Computed values

## tetragonal Cd5Se4Te (space group I4/mmm)
HSE06 hybrid DFT results
density of states N(E) averaged over approximately EF ± 0.2 eV: 0.074 states/eV per atom

## tetragonal Zr4SiGe (space group I422)
optB86b-vdW results
atomic volume: 19.5 Å³ per atom

## trigonal VSeTe (space group P3m1)
r²SCAN+rVV10 results
remark: without LO-TO splitting
highest optical phonon frequency at Γ: 286 cm^-1

## tetragonal Mg4ZnO5 (magnesium zinc oxide) (space group I4/mmm), -1.2% (001) biaxial strain
HSE06+BSE results
RI at 589 nm (incl. excitons): 1.887

## monoclinic IrCdRbBr4Cl2 (space group C2), under biaxial strain of +3.6% in the (100) plane, other dimensions fixed
ωB97X results
calculated VBM–CBM gap: 8.35 eV

## SnSiGe2 (space group R3m)
HSE12 results
remark: doubtful
calculated VBM–CBM gap: 0.46 eV

## tetragonal Ag2Ba2SeTeF2 (space group P4mm), +3% (100) biaxial strain
DFT (PBEsol) results
energy difference ΔE with respect to the unstrained lattice: 11.25 meV/atom
average in-plane normal stress (+ tensile, − compressive): 2.548 GPa

## rhombohedral Sr2CuSi (strontium copper silicide) (space group R3m), at the lattice parameters of Sr2CuGa
r2SCAN meta-GGA results
remark: doubtful: two programs disagree under PBEsol
density of states N(E) averaged over approximately EF ± 0.2 eV: 0.595 states/eV per atom
ħω_p,ab: 2.959 eV
intraband plasma frequency ωp (E ∥ c): 1.566 eV
direction-averaged resistivity scaling figure of merit (ρ0λ): 30.09 10⁻¹⁶ Ω m²
resistivity–mean free path product in the basal plane: 23.72 10⁻¹⁶ Ω m²
product of resistivity and electron mean free path along the c direction: 65.14 10⁻¹⁶ Ω m²